First-principles data

a-Al$_{2}$O$_{3}$-SiO$_{2}$-ZrO$_{2}$ (molar ratio 53.8:38.5:7.7) by r²SCAN+rVV10 (remark: a learned potential made the glass; this method failed its lab check; its conductivities tend to be low) → thermal conductivity at 300 K from Allen-Feldman theory 1.20 W m-1 K-1, thermal diffusivity at 300 K 0.537 mm²/s
a-Se$_{56}$Sb$_{26}$Ge$_{18}$ by r²SCAN+rVV10 (remark: a learned potential made the glass; this method failed its lab check; its conductivities tend to be low) → thermal conductivity at 300 K from Allen-Feldman theory 0.156 W m-1 K-1, thermal diffusivity at 300 K 0.118 mm²/s
a-Se$_{32}$Sb$_{31}$As$_{26}$Te$_{11}$ by r²SCAN+rVV10 (remark: a learned potential made the glass; this method failed its lab check; its conductivities tend to be low) → thermal conductivity at 300 K from Allen-Feldman theory 0.154 W m-1 K-1, thermal diffusivity at 300 K 0.117 mm²/s
a-Si$_{0.64}$C$_{0.2}$N$_{0.08}$H$_{0.08}$ (mass density 2.433 g cm⁻³) by r²SCAN+rVV10 (remark: a learned potential made the glass; this method failed its lab check; its conductivities tend to be low) → thermal conductivity at 300 K from Allen-Feldman theory 0.778 W m-1 K-1, thermal diffusivity at 300 K 0.423 mm²/s
amorphous Si92Al8 oxide by r²SCAN+rVV10 (remark: a learned potential made the glass; the cells have voids; this method failed its lab check; its conductivities tend to be low) → thermal conductivity at 300 K from Allen-Feldman theory 0.951 W m-1 K-1, thermal diffusivity at 300 K 0.583 mm²/s
a-Te$_{44}$As$_{32}$Ge$_{24}$ by r²SCAN+rVV10 (remark: a learned potential made the glass; this method failed its lab check; its conductivities tend to be low) → thermal conductivity at 300 K from Allen-Feldman theory 0.140 W m-1 K-1, thermal diffusivity at 300 K 0.109 mm²/s
amorphous Ge27Ag18Te30Se25 by r²SCAN+rVV10 (remark: a learned potential made the glass; this method failed its lab check; its conductivities tend to be low) → thermal conductivity at 300 K from Allen-Feldman theory 0.171 W m-1 K-1, thermal diffusivity at 300 K 0.118 mm²/s
a-Ta$_{2}$O$_{5}$-Y$_{2}$O$_{3}$-HfO$_{2}$ (molar ratio 55.2:35.2:9.5) by r²SCAN+rVV10 (remark: a learned potential made the glass; this method failed its lab check; its conductivities tend to be low) → thermal conductivity at 300 K from Allen-Feldman theory 0.757 W m-1 K-1, thermal diffusivity at 300 K 0.326 mm²/s
a-GeO$_{2}$-TiO$_{2}$ (44 mol% TiO$_{2}$, balance GeO$_{2}$) by r²SCAN+rVV10 (remark: a learned potential made the glass; this method failed its lab check; its conductivities tend to be low) → thermal conductivity at 300 K from Allen-Feldman theory 0.783 W m-1 K-1, thermal diffusivity at 300 K 0.362 mm²/s
amorphous Si88Zr12 oxynitride with 46% N by r²SCAN+rVV10 (remark: a learned potential made the glass; this method failed its lab check; its conductivities tend to be low) → thermal conductivity at 300 K from Allen-Feldman theory 1.04 W m-1 K-1, thermal diffusivity at 300 K 0.514 mm²/s
a-Zn$_{0.75}$In$_{0.17}$Sn$_{0.08}$O$_{1.165}$ by r²SCAN+rVV10 (remark: a learned potential made the glass; this method failed its lab check; its conductivities tend to be low) → thermal conductivity at 300 K from Allen-Feldman theory 0.793 W m-1 K-1, thermal diffusivity at 300 K 0.295 mm²/s
amorphous Si81H19 at 2.246 g/cm³ by r²SCAN+rVV10 (remark: a learned potential made the glass; this method failed its lab check; its conductivities tend to be low) → thermal conductivity at 300 K from Allen-Feldman theory 0.617 W m-1 K-1, thermal diffusivity at 300 K 0.352 mm²/s
a-Si$_{0.95}$Ca$_{0.05}$O$_{0.74}$N$_{0.8}$ by r²SCAN+rVV10 (remark: a learned potential made the glass; this method failed its lab check; its conductivities tend to be low) → thermal conductivity at 300 K from Allen-Feldman theory 1.14 W m-1 K-1, thermal diffusivity at 300 K 0.572 mm²/s
amorphous Si64Na27P9 oxide by r²SCAN+rVV10 (remark: a learned potential made the glass; this method failed its lab check; its conductivities tend to be low) → thermal conductivity at 300 K from Allen-Feldman theory 0.766 W m-1 K-1, thermal diffusivity at 300 K 0.419 mm²/s
a-SiO$_{2}$-ZnO (molar ratio 68:32) by r²SCAN+rVV10 (remark: a learned potential made the glass; this method failed its lab check; its conductivities tend to be low) → thermal conductivity at 300 K from Allen-Feldman theory 0.708 W m-1 K-1, thermal diffusivity at 300 K 0.374 mm²/s
a-Al$_{2}$O$_{3}$-MgO-SiO$_{2}$ (molar ratio 39.9:46.2:14) by r²SCAN+rVV10 (remark: a learned potential made the glass; this method failed its lab check; its conductivities tend to be low) → thermal conductivity at 300 K from Allen-Feldman theory 1.39 W m-1 K-1, thermal diffusivity at 300 K 0.572 mm²/s
a-S$_{68}$Sb$_{24}$Ge$_{8}$ by r²SCAN+rVV10 (remark: a learned potential made the glass; this method failed its lab check; its conductivities tend to be low) → thermal conductivity at 300 K from Allen-Feldman theory 0.180 W m-1 K-1, thermal diffusivity at 300 K 0.131 mm²/s
a-SiO$_{2}$-CaO-TiO$_{2}$-Al$_{2}$O$_{3}$ (molar ratio 61.4:16.9:15.9:5.8) by r²SCAN+rVV10 (remark: a learned potential made the glass; this method failed its lab check; its conductivities tend to be low) → thermal conductivity at 300 K from Allen-Feldman theory 0.879 W m-1 K-1, thermal diffusivity at 300 K 0.446 mm²/s
a-Te$_{56}$Sb$_{36}$Ge$_{8}$ by r²SCAN+rVV10 (remark: a learned potential made the glass; this method failed its lab check; its conductivities tend to be low) → thermal conductivity at 300 K from Allen-Feldman theory 0.154 W m-1 K-1, thermal diffusivity at 300 K 0.132 mm²/s
a-Sn$_{0.53}$Zn$_{0.3}$In$_{0.17}$O$_{1.615}$ by r²SCAN+rVV10 (remark: a learned potential made the glass; this method failed its lab check; its conductivities tend to be low) → thermal conductivity at 300 K from Allen-Feldman theory 0.799 W m-1 K-1, thermal diffusivity at 300 K 0.315 mm²/s
a-Se$_{57.5}$Ge$_{32.5}$As$_{10}$ by r²SCAN+rVV10 (remark: a learned potential made the glass; this method failed its lab check; its conductivities tend to be low) → thermal conductivity at 300 K from Allen-Feldman theory 0.165 W m-1 K-1, thermal diffusivity at 300 K 0.121 mm²/s
a-As$_{38}$Se$_{33}$Ge$_{29}$ by r²SCAN+rVV10 (remark: a learned potential made the glass; this method failed its lab check; its conductivities tend to be low) → thermal conductivity at 300 K from Allen-Feldman theory 0.190 W m-1 K-1, thermal diffusivity at 300 K 0.128 mm²/s
a-SiO$_{2}$-B$_{2}$O$_{3}$-P$_{2}$O$_{5}$-Li$_{2}$O (molar ratio 71.8:16:6.4:5.8) by r²SCAN+rVV10 (remark: a learned potential made the glass; the cells have voids; this method failed its lab check; its conductivities tend to be low) → thermal conductivity at 300 K from Allen-Feldman theory 0.806 W m-1 K-1, thermal diffusivity at 300 K 0.465 mm²/s
amorphous Ge32Se25Te24S19 by r²SCAN+rVV10 (remark: a learned potential made the glass; this method failed its lab check; its conductivities tend to be low) → thermal conductivity at 300 K from Allen-Feldman theory 0.137 W m-1 K-1, thermal diffusivity at 300 K 0.109 mm²/s
amorphous Si43Y26Zr24B7 oxide by r²SCAN+rVV10 (remark: a learned potential made the glass; this method failed its lab check; its conductivities tend to be low) → thermal conductivity at 300 K from Allen-Feldman theory 0.764 W m-1 K-1, thermal diffusivity at 300 K 0.356 mm²/s
a-Hf$_{0.76}$Y$_{0.18}$La$_{0.06}$O$_{1.28}$N$_{0.4}$ by r²SCAN+rVV10 (remark: a learned potential made the glass; this method failed its lab check; its conductivities tend to be low) → thermal conductivity at 300 K from Allen-Feldman theory 0.791 W m-1 K-1, thermal diffusivity at 300 K 0.332 mm²/s
amorphous SiO$_{2}$/Al$_{2}$O$_{3}$-doped In$_{2}$O$_{3}$ (11.3 mol% SiO$_{2}$ and 5.7 mol% Al$_{2}$O$_{3}$) by r²SCAN+rVV10 (remark: a learned potential made the glass; this method failed its lab check; its conductivities tend to be low) → thermal conductivity at 300 K from Allen-Feldman theory 0.745 W m-1 K-1, thermal diffusivity at 300 K 0.305 mm²/s
a-Te$_{40}$Ge$_{32}$Se$_{28}$ by r²SCAN+rVV10 (remark: a learned potential made the glass; this method failed its lab check; its conductivities tend to be low) → thermal conductivity at 300 K from Allen-Feldman theory 0.132 W m-1 K-1, thermal diffusivity at 300 K 0.108 mm²/s
a-Ta$_{2}$O$_{5}$-Al$_{2}$O$_{3}$-Bi$_{2}$O$_{3}$ (molar ratio 59:28:13) by r²SCAN+rVV10 (remark: a learned potential made the glass; this method failed its lab check; its conductivities tend to be low) → thermal conductivity at 300 K from Allen-Feldman theory 0.634 W m-1 K-1, thermal diffusivity at 300 K 0.296 mm²/s
amorphous Si79N16H5 at 2.418 g/cm³ by r²SCAN+rVV10 (remark: a learned potential made the glass; this method failed its lab check; its conductivities tend to be low) → thermal conductivity at 300 K from Allen-Feldman theory 0.751 W m-1 K-1, thermal diffusivity at 300 K 0.422 mm²/s
amorphous La61Si22Al11Zr6 oxide by r²SCAN+rVV10 (remark: a learned potential made the glass; this method failed its lab check; its conductivities tend to be low) → thermal conductivity at 300 K from Allen-Feldman theory 0.682 W m-1 K-1, thermal diffusivity at 300 K 0.323 mm²/s
a-Te$_{76}$Ga$_{18}$As$_{6}$ by r²SCAN+rVV10 (remark: a learned potential made the glass; this method failed its lab check; its conductivities tend to be low) → thermal conductivity at 300 K from Allen-Feldman theory 0.129 W m-1 K-1, thermal diffusivity at 300 K 0.110 mm²/s